{"formula": "Dy2Pd4InBi", "sg": "P4/mmm, No. 123", "xc": "r2SCAN", "remark": "4f moments left out", "net magnetization [Bohr magnetons per atom]": 0.00}
{"formula": "Cs3TaSe4", "sg": "Pnma", "xc": "r²SCAN+rVV10 with independent particles and HSE06's gap, at long wavelengths", "IPA birefringence Δn(0) in the static limit": 0.014, "static refractive index in the independent-particle approximation": 2.08}
{"formula": "Sb2As2Se5I2", "sg": "C2", "xc": "a switching path (energies and Berry phases in r²SCAN+rVV10)", "theoretical polarization switching field [MV/cm]": 6.1}
{"formula": "Na2LiTaS4", "sg": "I-42m", "xc": "r2SCAN", "E_f [eV atom⁻¹]": -1.31}
{"formula": "BS", "sg": "C2/m, No. 12", "xc": "HSE06", "computed E_g (direct) [eV]": 3.73}
{"formula": "YSn2", "sg": "Cmcm, No. 63", "xc": "PBEsol", "ratio of the largest to the smallest principal resistivity": 1.69, "phonon-limited electrical resistivity at room temperature in the lowest-resistivity direction [μΩ·cm]": 14.39, "resistivity of a square wire of width 8 nm at room temperature [μΩ·cm]": 28.1, "Drude transport lifetime τ_tr at room temperature [fs]": 10.0, "unscreened plasma energy ħω_p calculated with the PBEsol functional [eV]": 5.06, "resistivity due to phonon scattering at 77 K, calculated with Ziman's formula [μΩ·cm]": 3.66}
{"formula": "GaSnO(BO3)", "sg": "Pmn21", "xc": "HSE06", "computed band gap [eV]": 3.77}
{"formula": "Li4Sr3Ge2N6", "sg": "C2/m, No. 12", "xc": "r2SCAN", "computed band gap [eV]": 2.71}
{"formula": "Fe2Se3", "sg": "Cc, No. 9", "xc": "r2SCAN", "average electron effective mass [m_e]": 3.66}
{"formula": "YbNi2B2C", "sg": "I4/mmm", "xc": "phonons alone in r²SCAN, at 300 K", "electron λ_mfp (300 K, r2SCAN) [nm]": 11.8}
{"formula": "B2P2O7F2", "sg": "C2, No. 5", "xc": "r2SCAN", "volume per atom [Å³/atom]": 11.4}
{"formula": "BaTaNbO6", "sg": "Pmc21, No. 26", "xc": "PBEsol", "theoretical density [g/cm³]": 6.84}
{"formula": "Sr3Ga2TiO8", "sg": "Pm, No. 6", "xc": "r2SCAN", "net magnetization [Bohr magnetons per atom]": 0.00}
{"formula": "Ga4AlSbP4", "sg": "Cm", "xc": "r2SCAN", "average electron effective mass [m_e]": 0.35}
{"formula": "ThMgAs2", "sg": "R-3m, No. 166", "xc": "r2SCAN", "net magnetization [Bohr magnetons per atom]": 0.00}
{"formula": "CeTh2O4Se2", "sg": "I4/mmm, No. 139", "xc": "r2SCAN", "theoretical density [g/cm³]": 8.80, "signed distance to the hull of all other phases (positive above) [meV/atom]": 50, "E_coh [eV atom⁻¹]": 6.97}